First-principles data

[RPBE//rev-vdW-DF2] the reaction Ru(Me-amd)2(CO)2* → Ru(Me-amd)(CO)2* + Me-amd* on Al-terminated RuAl(100) precovered with 2.5 CH3 per nm², 1.61 nm² cell, Me-amd: N,N'-dimethylacetamidinate (remark: the barrier may be far too high, as the path may not begin at the reactant's lowest pose; DFT didn't follow the whole path): activation barrier from the adsorbed reactant = 0.62 eV
[RPBE//rev-vdW-DF2] reaction Al(CH3CH(CH2)CH3)(Cp)* → Al(CH3CH(CH2)CH3)* + (Cp)* on Al/Cu-terminated η2-CuAl(001) (axes b < c < a): activation barrier from the adsorbed reactant = 0.18 eV
[rev-vdW-DF2] reaction Cu(hfac)(cod)* → Cu(cyclo[CH2CH2CHCHCH2CHCHCH])(hfac)* + H* on Al-terminated θ-CuAl2(001) precovered with 1.6 hfac per nm², 1.83 nm² cell, cod: 1,5-cyclooctadiene, hfac: hexafluoroacetylacetonate (remark: this method missed its lab check on clean surfaces' barriers; the surface itself rearranges; the layer rearranges into a higher form than its reference, and a lower one may exist; an adsorbed state may be short-lived; it may split as it lands; the barrier may be far too high, as the path may not begin at the reactant's lowest pose; the barrier may be too low, as DFT didn't follow the whole path): activation barrier from the adsorbed reactant = 1.95 eV
[RPBE//rev-vdW-DF2] reaction ScCp2Cl* → ScCpCl* + (Cp)* on Al/Sc-terminated Al3Sc(111) precovered with 3.4 CH3CH(CH2)CH3 per nm², 2.03 nm² cell (remark: DFT didn't follow the whole path; the reactant is unbound in this method, so this means little): activation barrier from the adsorbed reactant = 4.44 eV
[RPBE//rev-vdW-DF2] reaction Al(dmap)I2* → Al(dmap)I* + I* on Al/Ni-terminated NiAl(110), dmap: 1-dimethylamino-2-propoxide (remark: a bond is so stretched that an adsorbate may be little more than its pieces; the barrier may be too low, as DFT didn't follow the whole path; the reactant is unbound in this method, so this means little): activation barrier from the adsorbed reactant = 0.00 eV
[r²SCAN+rVV10//rev-vdW-DF2] surface reaction SiBr3CH3* → SiBr2CH3* + Br* over ZrSi2(021), Si-terminated, axes c < a < b (remark: the same calculation in rev-vdW-DF2 missed its lab check; the saddle is mainly another motion than the bond's breaking): activation barrier from the adsorbed reactant = 0.21 eV, energy of the transition state relative to the gas-phase reactant = -0.30 eV
[optB88-vdW//rev-vdW-DF2] MoOCl4* dissociation into MoOCl3* and Cl* on the Si-terminated (112) surface of tetragonal MoSi2 with 5.6 preadsorbed I atoms per nm², 1.24 nm² cell (remark: the same calculation in rev-vdW-DF2 missed its lab check on clean surfaces' barriers; the surface itself rearranges; the layer rearranges into a higher form than its reference, and a lower one may exist; the search may have missed a lower arrangement of the layer): activation barrier from the adsorbed reactant = 0.26 eV
[rev-vdW-DF2] IrF6* → IrF5* + F* on Ir(111) precovered with 5.8 CO/nm², 1.03 nm² cell (remark: this method missed its lab check on clean surfaces' barriers): activation barrier from the adsorbed reactant = 0.11 eV, energy of the transition state relative to the gas-phase reactant = -2.17 eV
[RPBE//rev-vdW-DF2] Rh(hfac)(CO)2* → Rh(hfac)(CO)* + CO* step on a rhodium(211) surface precovered with 4.5 silicon atoms per nm², 1.78 nm² cell, hfac: hexafluoroacetylacetonate (remark: DFT didn't follow the whole path): activation barrier from the adsorbed reactant = 0.20 eV, energy of the transition state relative to the gas-phase reactant = -0.21 eV
[r²SCAN+rVV10//rev-vdW-DF2] reaction Ru(CO)4* → Ru(CO)3* + CO* on Ru/Si-terminated CsCl-type RuSi(110) precovered with 16.5 Ru per nm², 0.97 nm² cell (remark: the same calculation in rev-vdW-DF2 missed its lab check on clean surfaces' barriers; the program warned about an electronic state; an adsorbed state may be short-lived; it may split as it lands): activation barrier from the adsorbed reactant = 0.01 eV
[r²SCAN+rVV10//rev-vdW-DF2] the reaction SiH3SiH2SiH2* → SiH3SiH2* + SiH2* on Ni/Si-terminated NiSi(010) (axes b < a < c) (remark: the same calculation in rev-vdW-DF2 missed its lab check; an adsorbate has partly split; the barrier may be far too high, as the path may not begin at the reactant's lowest pose): activation barrier from the adsorbed reactant = 0.69 eV
[rev-vdW-DF2] CH3CH2OH* → CH3CH2O* + H* on Mo(110) precovered with 1.8 CH2CHCHCH2/nm², 1.12 nm² cell (remark: this method missed its lab check on clean surfaces' barriers; the layer has a lower arrangement that the search missed): activation barrier from the adsorbed reactant = 0.25 eV, reverse activation barrier from the separately adsorbed products = 1.98 eV, energy of the transition state less that on the clean surface, both relative to the gas = 0.12 eV
[r²SCAN+rVV10//rev-vdW-DF2] HCOOH(ads) → HCOO(ads) + H(ads) on Ru(0001) at a F precoverage of 11.8 nm⁻², 1.02 nm² cell (remark: the same calculation in rev-vdW-DF2 missed its lab check on clean surfaces' barriers): activation barrier from the adsorbed reactant = 1.72 eV, reverse activation barrier from the separately adsorbed products = 0.77 eV, energy of the transition state relative to the gas-phase reactant = 0.24 eV, energy of the transition state less that on the clean surface, both relative to the gas = 0.94 eV
[r²SCAN+rVV10//rev-vdW-DF2] the reaction Ni(CH2CHCH2)(Cp)* → Ni(Cp)* + CH2CHCH2* on Ni-terminated δ-Ni2Si(100) (axes b < a < c) precovered with 13.4 Si per nm², 1.05 nm² cell (remark: the same calculation in rev-vdW-DF2 missed its lab check on clean surfaces' barriers; the surface itself rearranges; the top lies below the separated reactants or products): activation barrier from the adsorbed reactant = -0.16 eV, energy of the transition state relative to the gas-phase reactant = -2.75 eV
[RPBE//rev-vdW-DF2] reaction chd* → cyclo[CH2CHCHCHCHCH]* + H* on Si/Ti-terminated Ti5Si3(0001), chd: 1,3-cyclohexadiene (remark: the program warned about an electronic state): activation barrier from the adsorbed reactant = 0.78 eV, energy of the transition state relative to the gas-phase reactant = -0.14 eV
[r²SCAN+rVV10//rev-vdW-DF2] reaction Hf(CH3O)(MeCp)2(CH3)(NH2)* → Hf(CH3O)(MeCp)2(CH3)* + NH2* on Hf/N-terminated HfN(100) (remark: the same calculation in rev-vdW-DF2 missed its lab check): activation barrier from the adsorbed reactant = 1.20 eV
[rev-vdW-DF2] reaction Co(iPr-dad)2* → Co(CH3CH(CH3)NCHCNCH(CH3)CH3)(iPr-dad)* + H* on Co/Si-terminated CoSi2(110), iPr-dad: 1,4-diisopropyl-1,4-diazabutadiene (remark: this method missed its lab check): activation barrier from the adsorbed reactant = 0.66 eV, energy of the transition state relative to the gas-phase reactant = -0.99 eV
[rev-vdW-DF2] the reaction SiHI2* → SiI2* + H* on Si-terminated Mo3Si(110) precovered with 14.8 F per nm², 1.35 nm² cell (remark: this method missed its lab check on clean surfaces' barriers; the surface itself rearranges; the layer rearranges into a higher form than its reference, and a lower one may exist; the layer has a lower arrangement that the search missed; may include a further rebuilding of the surface): activation barrier from the adsorbed reactant = 0.42 eV
[optB88-vdW//rev-vdW-DF2] the reaction Ta(CH3)3Cl2* → Ta(CH3)2Cl2* + CH3* on Si-terminated TaSi2(10-12) precovered with 7.9 Cl per nm², 1.53 nm² cell (remark: the same calculation in rev-vdW-DF2 missed its lab check on clean surfaces' barriers; the surface itself rearranges; the layer rearranges into a lower form than its reference; counts from the reactant's rearranged layer; the top may be too high, as its layer is in a higher form than the reactant's; may include a further rebuilding of the surface; DFT didn't follow the whole path): activation barrier from the adsorbed reactant = 0.90 eV
[RPBE//rev-vdW-DF2] reaction AlH3(N(CH3)3)* → AlH3* + N(CH3)3* on Al/Ir-terminated IrAl(110) precovered with 2.9 PF3 per nm², 1.02 nm² cell (remark: a bond is so stretched that an adsorbate may be little more than its pieces; it may split as it lands; only an estimate, as no saddle converged): activation barrier from the adsorbed reactant = 0.94 eV
[optB88-vdW//rev-vdW-DF2] the reaction AlH2* → AlH* + H* on Al-terminated D023-ZrAl3(110) (remark: the same calculation in rev-vdW-DF2 missed its lab check): activation barrier from the adsorbed reactant = 0.27 eV
[r²SCAN+rVV10//rev-vdW-DF2] the reaction Ti(C6H6)* → Ti* + C6H6* on Si/Ti-terminated C54-TiSi2(131) (axes a < b < c) (remark: the same calculation in rev-vdW-DF2 missed its lab check; a much lower path may exist; only an estimate, as no saddle converged): activation barrier from the adsorbed reactant = 1.72 eV
[rev-vdW-DF2] reaction Ni(CH2CHCH2)2* → Ni(CH2CHCH2)(CH2CCH2)* + H* on Si-terminated NiSi2(111) precovered with 7.8 H per nm², 1.15 nm² cell (remark: this method missed its lab check on clean surfaces' barriers; the layer rearranges into a higher form than its reference, and a lower one may exist; the barrier may be too low, as DFT didn't follow the whole path): activation barrier from the adsorbed reactant = 1.45 eV, energy of the transition state relative to the gas-phase reactant = -0.15 eV, energy of the transition state less that on the clean surface, both relative to the gas = 1.33 eV